Calculated properties

Q: What does SevenNet-0 (machine-learned potential) give for PuOF (space group No. 129)?
A: The ΔEf is -3.5 eV atom⁻¹.

Q: What does PET-OMAD-S (machine-learned potential) give for Nb4Ru5Ir (space group No. 2)?
A: The Voigt–Reuss–Hill shear modulus is 96.72 GPa, the Hill Young's modulus EH is 257.1 GPa, the Hill-averaged Poisson ratio is 0.329, the polycrystalline P-wave velocity is 5.691 km/s, the isotropic aggregate VS is 2.873 km/s and the Debye temperature (elastic) is 387.6 K.

Q: What does DFT (PBEsol) give for CaPtSn (space group No. 189)?
A: The B0 is 91 GPa.

Task: estimate the r2SCAN meta-GGA result for the (010) surface of Cu2SbTe3 (space group Cc) (7.3 Å film).
Answer: surface formation energy 0.1 J/m2

Q: What does r2SCAN meta-GGA give for the neutral point defect Va_Nb (site 1 of 2) in Nb4AlC2As (space group No. 187) (supercell of 32 atoms)?
A: The density of states N(E) averaged over approximately EF ± 0.4 eV is 0.362 states/eV per atom.

Q: What does r2SCAN meta-GGA give for Cu4MoSO10 (space group No. 8)?
A: The average volume per atom is 13 Å3/atom.

Q: What does r2SCAN meta-GGA give for the neutral point defect Zr_Hf (next to 3 C and 3 N) in Hf3Zr3CN3 (space group No. 8) (30 atoms per supercell, pure elements as reference)?
A: The ΔEf is 0.0 eV.

Q: What does r2SCAN meta-GGA give for a Cs2GeCl5Br(100) slab (space group No. 107) (film thickness 11.0 Å)?
A: The E_vac − E_CBM is 4.7 eV.

Q: What does PET-OMAD-S (machine-learned potential) give for Rb3Li2I5 (space group No. 71)?
A: The average volume per atom is 37 Å3/atom.

Task: estimate the BEEF-vdW result for EuPt2Si2 (space group No. 69).
Answer: density of states N(E) averaged over approximately EF ± 0.4 eV 1.335 states/eV per atom and maximum site-projected spin moment 6.496 Bohr magnetons

Q: What does DFT (PBEsol) give for a SrHfPt(100) slab (space group No. 129) (film thickness 9.3 Å)?
A: The work function Φ is 3.1 eV.

Task: estimate the DD-r2SCANH result for the point defect Se_O (site 1 of 3) in Ba2Lu2O5 (space group No. 46) (1/20 substitution).
Answer: calculated widest gap in the density of states around EF 4.866 eV and calculated energy gap between occupied and unoccupied states 4.866 eV

Task: estimate the DFT (PBEsol) result for HgZn2Te3 (space group No. 9).
Answer: ΔEf -0.3 eV atom⁻¹

Task: estimate the HSE06 hybrid DFT result for the point defect N_O in RbAgO2 (space group No. 15) (1/16 substitution).
Answer: substitution energy E_sub 3.7 eV

Task: estimate the r2SCAN meta-GGA result for the point defect In_Pd (next to 4 Cu, 7 Pd and 3 Ti) in TiPd7Cu4 (space group No. 164) (with 3.57% indium).
Answer: unit-cell edge length a 4.299 Å, lattice parameter c 10.52 Å, average of the 14 shortest interatomic distances from the doping site 2.856 Å and ΔV/V (per-atom volumes) 0.972 %

Q: What does DFT-LDA give for Rb2FeH4 (space group No. 139)?
A: The average volume per atom is 19 Å3/atom.

Task: estimate the r2SCAN meta-GGA result for the point defect Sn_Ge (next to 2 Ge and 2 Si) in SiGe (space group No. 115) (1/32 substitution).
Answer: substitution energy E_sub 0.5 eV

Q: What does r2SCAN+rVV10+SOC give for IrPt3Sb8 (space group No. 148) (remark: doubtful)?
A: The density of states N(E) averaged over approximately EF ± 0.4 eV is 0.384 states/eV per atom.

Q: What does HISS give for the (010) surface of Au7Zn2Ga2 (space group Imm2) (12.4 Å film) (remark: doubtful)?
A: The density of states N(E) averaged over approximately EF ± 0.2 eV is 0.209 states/eV per atom.

Task: estimate the r2SCAN meta-GGA result for SnGe2 (space group No. 74).
Answer: average volume per atom 27 Å3/atom

Task: estimate the r2SCAN+SOC result for ZrTiSn (space group No. 129).
Answer: ΔEf -0.5 eV atom⁻¹

Q: What does DFT (PBEsol) give for ScHfPd4Si2 (space group No. 38)?
A: The density of states N(E) averaged over approximately EF ± 0.4 eV is 0.473 states/eV per atom.

Task: estimate the PET-MAD-S 1.6+D3(BJ) (machine-learned potential) result for Cs3Ag3As2 (space group No. 166).
Answer: Voigt–Reuss–Hill shear modulus 7.99 GPa, Hill Young's modulus EH 21.41 GPa, elastic tensor component C11 34.47 GPa, elastic tensor component C12 13.81 GPa, elastic tensor component C13 15.68 GPa and elastic tensor component C33 42.64 GPa

Task: estimate the MS1 result for the point defect Zn_Mn in AlB2-type MnB2 (1/8 substitution) (remark: doubtful: it includes the strain energy of another functional's geometry).
Answer: substitution energy E_sub 2.9 eV